[r²SCAN] LaPt2Sn2 (P21/m), (001) surface, ending in half a plane of La over Pt and, on the other side, ending in half a plane of La over Sn: mean E_surf = 1.23 J/m2, mean tensile surface stress τ (in-plane average) = 0.2 N/m
[r²SCAN] BaPtTaO6 (P312), (0001) surface, ending in half a plane of Ba over 3 O: work function = 3.7 eV
[r²SCAN] BaGeTeO6 (P-6c2), neutral missing Te atom (VTe), Te-rich chemical potentials: formation energy = 10.2 eV
[r2SCAN+rVV10 with HSE06 band edges] NaCsTe (P4/nmm), Sb at the Te position (SbTe): donor level (1+/0) above Ev = 0.48 eV, donor level (1+/0) below Ec = 2.42 eV, acceptor level (0/1−) above Ev = 1.46 eV, acceptor level (0/1−) below Ec = 1.44 eV
[r2SCAN+rVV10] Pb3P2S8 (110) (P2_13), outermost layer half a plane of Pb2S4, subsurface S: surface energy σ = 0.4 J/m2
[r2SCAN+rVV10 with HSE06 band edges] ordered Ga0.5Al0.5Sb (R3m), missing Al atom (VAl), growth conditions giving the lowest defect formation energy: formation energy (charge 0, Fermi level at VBM) = 2.59 eV, formation energy (charge -1, Fermi level at VBM) = 2.62 eV, formation energy (charge -2, Fermi level at VBM) = 3.12 eV, formation energy (charge -3, Fermi level at VBM) = 3.83 eV
[r2SCAN+rVV10 with HSE06 band edges] Tl2SiS3 (P-1), Tl on the S site (TlS), atomic position 2i: 0.13, 0.51, 0.23 (remark: further charges may be stable): triple donor level (3+/2+) above Ev = 0.72 eV, triple donor level (3+/2+) below Ec = 1.92 eV, double donor level (2+/1+) above Ev = 0.76 eV, double donor level (2+/1+) below Ec = 1.88 eV, donor level (1+/0) above Ev = 1.87 eV, donor level (1+/0) below Ec = 0.77 eV
[HSE] Cd(H2PO3)2·H2O (P-1), (20-1) surface, ending in O (out of HO) over H (out of HO) and CdH2PO3, from the bulk band edges: ionization potential = 8.8 eV